Relaxed structures from a DFT study of the reaction SiH2I2* → SiH2I* + I* on Si-terminated C54-TiSi2(111) precovered with 15.4 F per nm²

They can include metastable forms and reference structures, such as a clean host or a free molecule. Learned potentials proposed many of the starting structures, and made any amorphous part.

A slab (F21Si48Ti24), relaxed in rev-vdW-DF2 with the first 30 atoms held:
93
Lattice="11.8869 0 0 -3.2621 11.4608 0 0 0 27.5" pbc="T T F"
Si 0.07 2.651 6
Si 6.014 2.651 6
Si 2.945 6.471 6
Si 8.889 6.471 6
Si -0.123 10.292 6
Si 5.82 10.292 6
Si 3.042 1.896 6.934
Si 8.986 1.896 6.934
Si -0.026 5.716 6.934
Si 5.917 5.716 6.934
Si 2.849 9.536 6.934
Si 8.792 9.536 6.934
Ti 5.072 0.384 7.256
Ti 11.016 0.384 7.256
Ti 2.004 4.204 7.256
Ti 7.947 4.204 7.256
Ti -1.065 8.024 7.256
Ti 4.879 8.024 7.256
Ti -0.968 3.448 8.19
Ti 4.975 3.448 8.19
Ti 1.907 7.269 8.19
Ti 7.85 7.269 8.19
Ti -1.162 11.089 8.19
Ti 4.782 11.089 8.19
Si 1.062 1.936 8.512
Si 7.005 1.936 8.512
Si 3.937 5.757 8.512
Si 9.88 5.757 8.512
Si 0.868 9.577 8.512
Si 6.812 9.577 8.512
Si 9.922 1.066 9.421
Si 4.035 1.229 9.422
Si 6.761 5.008 9.355
Si 0.92 5.055 9.433
Si -2.086 8.857 9.406
Si 3.775 8.865 9.396
Si 8.707 3.579 9.581
Si 5.681 7.357 9.595
Si 2.904 3.474 9.703
Si 2.702 11.093 9.667
Si 8.693 11.1 9.739
Si -0.099 7.316 9.773
Si 0.134 2.661 10.569
Si 2.758 6.503 10.599
Si 9.082 6.562 10.678
Si -0.186 10.332 10.725
Si 5.928 2.731 10.766
Si 5.738 10.261 10.781
Ti 7.887 1.083 11.01
Ti 2.078 1.204 11.034
Ti 1.841 8.85 11.036
Ti 7.793 8.799 10.951
Ti 4.811 5.055 11.069
Ti -0.898 5.002 11.243
Si 9.853 2.633 11.425
Si 6.944 6.471 11.489
Ti 4.983 0.414 11.858
Ti 4.732 7.79 11.899
Ti 10.817 0.319 11.972
Ti 1.772 4.201 11.969
Ti 7.89 4.158 12.019
Ti -1.157 8.034 12.022
Si -2.206 10.433 12.038
Si 3.741 10.238 12.175
Si 3.924 2.746 12.293
Si 1.058 6.758 12.286
F 0.016 4.113 12.921
F 4.507 6.054 12.853
F 8.135 1.291 13.331
Si 1.334 1.174 13.372
Si 7.163 9.067 13.394
Si 1.193 9.418 13.416
Si 6.508 1.616 13.63
F 6.766 3.304 13.607
Si 9.746 5.501 13.617
F 9.291 3.745 13.661
F -2.011 7.258 13.706
F 6.784 10.705 13.687
F -0.297 1.378 13.751
F 8.064 5.698 13.774
F 5.676 8.359 13.787
F 4.015 10.338 13.799
F 1.056 11.071 13.768
F 4.188 2.829 13.93
F -0.389 9.09 13.855
F 2.23 4.426 14.055
Si 1.77 5.964 14.696
F 1.916 1.027 14.849
F 7.948 8.778 14.755
F 1.913 8.916 14.758
F -1.426 5.359 15.043
F 6.386 1.369 15.197
F 3.228 6.453 15.16
